Compound & Symmetry & System & Functional & Remark & Result \\
\hline
orthorhombic MgCd$_2$SSe$_2$ & #44 & Bi-for-Se substitution (Bi$_{Se}$), 1 out of 10 & AM05 & doubtful: it includes the strain energy of another functional's geometry & substitutional energy 2.95 eV \\
Cd4Hg2SSe5 & R3 & As substituting for Hg (site 1 of 2), 1 in 4 & r²SCAN & doubtful & substitutional energy 2.20 eV \\
trigonal Ba$_2$CaS$_3$ & #164 & - & r²SCAN & - & calculated largest energy gap near the Fermi level 2.495 eV; calculated HOMO-LUMO energy gap ΔE$_{HL}$ 2.495 eV \\
monoclinic InBiS$_2$ & #12 & - & SevenNet-l3i5 (machine-learned potential) & - & bulk modulus K 50 GPa \\
rhombohedral Pd$_4$Ga$_3$Ge & #146 & Li-for-Ga substitution (Li$_{Ga}$), 1 out of 12 & PET-OMat-S (machine-learned potential) & - & substitutional energy -0.30 eV \\
Cu2HgSiS4 & Pmn21 & Sn substituting for Si, 1 in 4 & HSE06 & - & unit cell dimension a 7.698 Å; b 6.582 Å; c-axis lattice parameter 6.335 Å; average nearest-neighbor distance at the 4-coordinate dopant site 2.398 Å; volume change per atom 2.632 % \\
hexagonal Sr$_2$Pt$_3$Zn$_6$ & #189 & (10$\bar{1}$0) facet, slab thickness = 6.7 Å & r²SCAN & - & E$_{surf}$ 0.96 J/m2 \\
tetragonal TiIr$_2$In & #123 & - & PBEsol & - & bulk modulus K 209 GPa \\
mitrofanovite Pt$_3$Te$_4$ & - & Li-for-Pt substitution (Li$_{Pt}$) (next to 3 Pt and 3 Te), 1 out of 12 & PBEsol & - & substitutional energy 0.64 eV \\
MnCoGa & I4mm & (110) surface, 4.2 Å film & HSE06 & - & mean density of states in a window of roughly ±0.2 eV centred on E$_F$ 0.314 states/eV per atom; spin polarization near E$_F$ 20.05 %; maximum site-projected spin moment 3.895 Bohr magnetons \\
rhombohedral Hf$_2$MnCo$_3$ & #166 & neutral Hf vacancy (V$_{Hf}$), periodic cell with 24 atoms & r²SCAN & - & mean density of states in a window of roughly ±0.4 eV centred on E$_F$ 0.779 states/eV per atom; spin polarization near E$_F$ -31.26 %; total spin moment per cell 23.79 Bohr magnetons; maximum site-projected spin moment 3.183 Bohr magnetons \\
hexagonal CuCoAl & #189 & - & PBEsol & - & cell volume per atom 11.8 Å³ per atom \\
monoclinic ordered Hg$_{0.25}$Zn$_{0.75}$Te & #6 & neutral Zn vacancy (V$_{Zn}$) (site 2 of 3), periodic cell with 32 atoms & HSE06 & - & calculated largest energy gap near the Fermi level 1.397 eV; calculated HOMO-LUMO energy gap ΔE$_{HL}$ 0.000 eV \\
monoclinic Sr$_2$AlTe$_4$ & #11 & - & PET-OMAD-S (machine-learned potential) & - & cell volume per atom 32.4 Å³ per atom \\
TlAlSe2 & I4/mcm & - & r2SCAN+rVV10 & - & calculated band gap 0.82 eV \\
H-phase Ti$_2$AlN & - & Mg-for-Al substitution (Mg$_{Al}$), 1 out of 8 & PBEsol & - & substitutional energy 1.16 eV \\
hexagonal Y$_2$CN$_2$O$_2$ & #194 & Si-for-C substitution (Si$_{C}$), 1 out of 6 & optB88-vdW & doubtful: it includes the strain energy of another functional's geometry & substitutional energy 1.31 eV \\
monoclinic rubidium bisulfide (RbHS) & #11 & (010) facet, slab thickness = 20.2 Å & HSE12s & doubtful: it includes the strain energy of another functional's geometry & E$_{surf}$ 0.19 J/m2 \\
trigonal TaPt$_4$Se$_7$Te$_3$ & #156 & P-for-Se substitution (P$_{Se}$) (site 5 of 7), 1 out of 21 & BEEF-vdW & - & mean density of states in a window of roughly ±0.4 eV centred on E$_F$ 0.359 states/eV per atom \\
K3HWOS4 & Pmn21 & P substituting for S (site 2 of 3), 1 in 16 & PBE0 & - & calculated largest energy gap near the Fermi level 2.341 eV; calculated HOMO-LUMO energy gap ΔE$_{HL}$ 2.341 eV; total spin moment per cell 1 Bohr magnetons; maximum site-projected spin moment 0.114 Bohr magnetons \\
InS & - & Sn substituting for In in a sheet, 1 in 18 & r²SCAN & doubtful & vacuum work function 4.56 eV \\
monoclinic Ge$_2$ZrF$_8$ & #12 & - & rev-vdW-DF2 & - & formation energy -2.88 eV/atom \\
rhombohedral RbBrCl$_2$ & #166 & - & HSE06 & - & calculated largest energy gap near the Fermi level 3.623 eV; calculated HOMO-LUMO energy gap ΔE$_{HL}$ 3.623 eV \\
Eu2SO6 & C2/c & neutral O vacancy (site 3 of 3), 36-atom cell & HISS & - & total spin moment per cell 50 Bohr magnetons; maximum site-projected spin moment 6.370 Bohr magnetons \\
rhombohedral ordered Hf$_{0.5}$Zr$_{0.5}$Cu$_3$ & #148 & (11$\bar{2}$0) facet, slab thickness = 3.7 Å & r²SCAN & - & mean density of states in a window of roughly ±0.2 eV centred on E$_F$ 0.856 states/eV per atom \\
orthorhombic TiRu$_4$Ge$_3$ & #47 & - & MACE-MPA-0 (machine-learned potential) & - & G$_{VRH}$ 103.5 GPa; polycrystalline Young's modulus (Hill) 272.4 GPa; highest Gamma-point phonon wavenumber of the calculated cell 259.2 cm-1; Hill-averaged Poisson ratio 0.315; polycrystalline longitudinal sound velocity 6.191 km s⁻¹; v$_t$ (polycrystal) 3.216 km s⁻¹ \\
triclinic BSeS & #2 & As-for-Se substitution (As$_{Se}$), 1 out of 12 & HSE06+D3(BJ) & - & calculated largest energy gap near the Fermi level 1.162 eV; calculated HOMO-LUMO energy gap ΔE$_{HL}$ 1.095 eV; total spin moment per cell 1 Bohr magnetons; maximum site-projected spin moment 0.214 Bohr magnetons \\
Mg2C & Fm-3m & Co substituting for Mg, 1 in 32 & GW (G0W0 from HSE06) & - & calculated largest energy gap near the Fermi level 1.119 eV; calculated HOMO-LUMO energy gap ΔE$_{HL}$ 1.119 eV \\
cubic NH$_4$At & #215 & O-for-N substitution (O$_{N}$), 1 out of 8 & HSE06 & doubtful: it includes the strain energy of another functional's geometry & substitutional energy 4.09 eV \\
TiTaRu6 & P4/mmm & neutral Ta-on-Ru antisite (next to 8 Ru and 4 Ti), 32-atom cell & SG4 & - & mean density of states in a window of roughly ±0.4 eV centred on E$_F$ 1.084 states/eV per atom \\
tetragonal Hg$_2$ZnTe$_3$ & #119 & (100) facet, slab thickness = 11.2 Å & HSE06 & - & E$_{surf}$ 0.17 J/m2 \\
rhombohedral ordered In$_{0.6}$Ga$_{0.4}$As$_{0.8}$Sb$_{0.2}$ & #160 & Zn-for-Ga substitution (Zn$_{Ga}$) (site 2 of 2), 1 out of 8 & PBEsol & doubtful & substitutional energy 0.34 eV \\